Calculated properties

formula  symmetry  functional  result
C13H11CuN3O5S  P1  r2SCAN+rVV10 shifted to the HSE06 gap  static refractive index n(0) 1.77; electronic contribution to the dielectric constant 3.12; n(589 nm) 1.81; static electronic birefringence 0.260; birefringence Δn at 589 nm 0.293; V<sub>d</sub> 23
Rb2MnH6  Fm-3m  r2SCAN shifted to the HSE06 gap  static refractive index n(0) 1.68; electronic contribution to the dielectric constant 2.82; n(589 nm) 1.73; V<sub>d</sub> 20; E<sub>onset</sub> (direct absorption, α = 1/μm) 4.55 eV; calculated optical absorption onset relative to E<sub>g</sub> 0.00 eV
luzonite Ga<sub>3</sub>AlAs<sub>4</sub>  -  r2SCAN shifted to the HSE06 gap  static refractive index n(0) 3.15; electronic contribution to the dielectric constant 9.90; n(589 nm) 3.60; E<sub>onset</sub> (direct absorption, α = 1/μm) 1.71 eV; calculated optical absorption onset relative to E<sub>g</sub> 0.05 eV; E<sub>onset</sub> (direct absorption, α = 10/μm) 2.84 eV
Ca2UF8  I4/mmm  r2SCAN+U shifted to the HSE06 gap  static refractive index n(0) 1.50; electronic contribution to the dielectric constant 2.25; n(589 nm) 1.51; static electronic birefringence 0.019; birefringence Δn at 589 nm 0.021; V<sub>d</sub> 77
C5H7CdCl2N3O3  P-1  r2SCAN+rVV10 shifted to the HSE06 gap  static refractive index n(0) 1.80; electronic contribution to the dielectric constant 3.23; n(589 nm) 1.87; static electronic birefringence 0.346; birefringence Δn at 589 nm 0.434; V<sub>d</sub> 12
Ba<sub>3</sub>IrO<sub>6</sub>  P4/mnc  r2SCAN shifted to the HSE06 gap  static refractive index n(0) 2.27; electronic contribution to the dielectric constant 5.17; n(589 nm) 2.57; static electronic birefringence 0.051; birefringence Δn at 589 nm 0.171; E<sub>onset</sub> (direct absorption, α = 1/μm) 2.28 eV
Rb3TcN3  P21/c  r2SCAN shifted to the HSE06 gap  static refractive index n(0) 2.17; electronic contribution to the dielectric constant 4.73; n(589 nm) 2.35; static electronic birefringence 0.381; birefringence Δn at 589 nm 0.543; E<sub>onset</sub> (direct absorption, α = 1/μm) 2.46 eV
SrSnSi3O9  P-6c2  r2SCAN shifted to the HSE06 gap  static refractive index n(0) 1.62; electronic contribution to the dielectric constant 2.62; n(589 nm) 1.63; static electronic birefringence 0.013; birefringence Δn at 589 nm 0.014; V<sub>d</sub> 70
Rb<sub>2</sub>K<sub>2</sub>PuO<sub>6</sub>  C2/m  r2SCAN shifted to the HSE06 gap  static refractive index n(0) 1.82; electronic contribution to the dielectric constant 3.32; n(589 nm) 1.89; static electronic birefringence 0.031; birefringence Δn at 589 nm 0.040; E<sub>onset</sub> (direct absorption, α = 1/μm) 3.84 eV
PbNiF<sub>6</sub>  R-3  r2SCAN+U shifted to the HSE06 gap  static refractive index n(0) 1.66; electronic contribution to the dielectric constant 2.75; n(589 nm) 1.70; static electronic birefringence 0.013; birefringence Δn at 589 nm 0.017; V<sub>d</sub> 20
potassium octafluororhenate(VI)  Pnma  r2SCAN shifted to the HSE06 gap  static refractive index n(0) 1.57; electronic contribution to the dielectric constant 2.47; n(589 nm) 1.59; static electronic birefringence 0.022; birefringence Δn at 589 nm 0.023; V<sub>d</sub> 55
Sr<sub>2</sub>Pb  Pnma  r2SCAN shifted to the HSE06 gap + spin-orbit coupling  static refractive index n(0) 4.53; electronic contribution to the dielectric constant 20.5; n(589 nm) 2.91; static electronic birefringence 0.715; birefringence Δn at 589 nm 0.168; E<sub>onset</sub> (direct absorption, α = 1/μm) 0.49 eV
Ca<sub>3</sub>BCNCl<sub>2</sub>  Pnma  r2SCAN shifted to the HSE06 gap  static refractive index n(0) 2.02; electronic contribution to the dielectric constant 4.07; n(589 nm) 2.10; static electronic birefringence 0.186; birefringence Δn at 589 nm 0.243; V<sub>d</sub> 15
Na<sub>4</sub>HgI<sub>4</sub>  I4/m  r2SCAN+rVV10 shifted to the HSE06 gap  static refractive index n(0) 1.86; electronic contribution to the dielectric constant 3.45; n(589 nm) 1.92; static electronic birefringence 0.013; birefringence Δn at 589 nm 0.019; V<sub>d</sub> 20
CaMnTi(PO4)3  Cc  r2SCAN+U shifted to the HSE06 gap  static refractive index n(0) 1.79; electronic contribution to the dielectric constant 3.21; n(589 nm) 1.86; static electronic birefringence 0.044; birefringence Δn at 589 nm 0.065; E<sub>onset</sub> (direct absorption, α = 1/μm) 2.70 eV
RbKNaF4  Cmc21  r2SCAN shifted to the HSE06 gap  static refractive index n(0) 1.56; electronic contribution to the dielectric constant 2.44; n(589 nm) 2.10; static electronic birefringence 0.364; birefringence Δn at 589 nm 0.945; E<sub>onset</sub> (direct absorption, α = 1/μm) 2.21 eV
Ca<sub>4</sub>SnS<sub>5</sub>  I4/mmm  r2SCAN shifted to the HSE06 gap  static refractive index n(0) 2.87; electronic contribution to the dielectric constant 8.22; n(589 nm) 2.91; static electronic birefringence 0.632; birefringence Δn at 589 nm 0.461; E<sub>onset</sub> (direct absorption, α = 1/μm) 0.76 eV
Li<sub>2</sub>AcAlO<sub>4</sub>  I-42m  r2SCAN shifted to the HSE06 gap  static refractive index n(0) 1.81; electronic contribution to the dielectric constant 3.26; n(589 nm) 1.83; static electronic birefringence 0.032; birefringence Δn at 589 nm 0.035; V<sub>d</sub> 52
Y<sub>2</sub>UPuO<sub>8</sub>  Pmmm  r2SCAN shifted to the HSE06 gap  static refractive index n(0) 2.26; electronic contribution to the dielectric constant 5.10; n(589 nm) 2.35; static electronic birefringence 0.145; birefringence Δn at 589 nm 0.204; E<sub>onset</sub> (direct absorption, α = 1/μm) 2.86 eV
Ba<sub>2</sub>AlCrTe<sub>5</sub>  Cmc2<sub>1</sub>  r2SCAN+rVV10 shifted to the HSE06 gap  static refractive index n(0) 2.91; electronic contribution to the dielectric constant 8.44; n(589 nm) 2.90; static electronic birefringence 0.198; birefringence Δn at 589 nm 0.188; E<sub>onset</sub> (direct absorption, α = 1/μm) 1.16 eV
Ac<sub>2</sub>CuO<sub>4</sub>  I4/mmm  r2SCAN shifted to the HSE06 gap  static refractive index n(0) 2.16; electronic contribution to the dielectric constant 4.67; n(589 nm) 2.25; static electronic birefringence 0.241; birefringence Δn at 589 nm 0.332; V<sub>d</sub> 15
C<sub>14</sub>H<sub>14</sub>O<sub>6</sub>  P-1  r2SCAN+rVV10 shifted to the HSE06 gap  static refractive index n(0) 1.80; electronic contribution to the dielectric constant 3.23; n(589 nm) 1.92; static electronic birefringence 0.451; birefringence Δn at 589 nm 0.625; E<sub>onset</sub> (direct absorption, α = 1/μm) 2.60 eV
K<sub>4</sub>BrCl<sub>3</sub>  Cmmm  r2SCAN+rVV10 shifted to the HSE06 gap  static refractive index n(0) 1.56; electronic contribution to the dielectric constant 2.45; n(589 nm) 1.58; static electronic birefringence 0.000; birefringence Δn at 589 nm 0.000; V<sub>d</sub> 46
SrAl<sub>2</sub>As<sub>2</sub>  P2/m  r2SCAN shifted to the HSE06 gap  static refractive index n(0) 3.09; electronic contribution to the dielectric constant 9.53; n(589 nm) 3.66; static electronic birefringence 0.032; birefringence Δn at 589 nm 0.225; E<sub>onset</sub> (direct absorption, α = 1/μm) 1.94 eV
CeP<sub>5</sub>  P2<sub>1</sub>/m  r2SCAN shifted to the HSE06 gap  static refractive index n(0) 3.56; electronic contribution to the dielectric constant 12.7; n(589 nm) 3.91; static electronic birefringence 0.070; birefringence Δn at 589 nm 0.112; E<sub>onset</sub> (direct absorption, α = 1/μm) 0.71 eV
Ba4ScWReO12  R3m  r2SCAN shifted to the HSE06 gap  static refractive index n(0) 2.19; electronic contribution to the dielectric constant 4.79; n(589 nm) 2.28; static electronic birefringence 0.050; birefringence Δn at 589 nm 0.049; V<sub>d</sub> 18
Cs<sub>3</sub>Na<sub>3</sub>Bi<sub>2</sub>  P3m1  r2SCAN+rVV10 shifted to the HSE06 gap  static refractive index n(0) 2.93; electronic contribution to the dielectric constant 8.58; n(589 nm) 2.33; static electronic birefringence 0.136; birefringence Δn at 589 nm 0.274; E<sub>onset</sub> (direct absorption, α = 1/μm) 0.70 eV
ZrHI<sub>3</sub>  Ima2  r2SCAN+rVV10 shifted to the HSE06 gap  static refractive index n(0) 2.05; electronic contribution to the dielectric constant 4.21; n(589 nm) 2.21; static electronic birefringence 0.219; birefringence Δn at 589 nm 0.340; E<sub>onset</sub> (direct absorption, α = 1/μm) 2.84 eV
Tl<sub>4</sub>Ni<sub>7</sub>(PO<sub>4</sub>)<sub>6</sub>  Cm  r2SCAN+U shifted to the HSE06 gap  static refractive index n(0) 1.91; electronic contribution to the dielectric constant 3.65; n(589 nm) 1.95; static electronic birefringence 0.047; birefringence Δn at 589 nm 0.058; V<sub>d</sub> 31
NdHoH<sub>2</sub>Cl<sub>4</sub>  P-6m2  r2SCAN+rVV10 shifted to the HSE06 gap  static refractive index n(0) 1.96; electronic contribution to the dielectric constant 3.84; n(589 nm) 2.00; static electronic birefringence 0.131; birefringence Δn at 589 nm 0.147; V<sub>d</sub> 31
CrVO<sub>3</sub>  P1  r2SCAN+U shifted to the HSE06 gap  static refractive index n(0) 2.33; electronic contribution to the dielectric constant 5.42; n(589 nm) 2.46; static electronic birefringence 0.041; birefringence Δn at 589 nm 0.082; E<sub>onset</sub> (direct absorption, α = 1/μm) 2.67 eV
Ba<sub>2</sub>PoI<sub>2</sub>  P-3m1  r2SCAN shifted to the HSE06 gap + spin-orbit coupling  static refractive index n(0) 2.12; electronic contribution to the dielectric constant 4.51; n(589 nm) 2.27; static electronic birefringence 0.050; birefringence Δn at 589 nm 0.081; E<sub>onset</sub> (direct absorption, α = 1/μm) 2.94 eV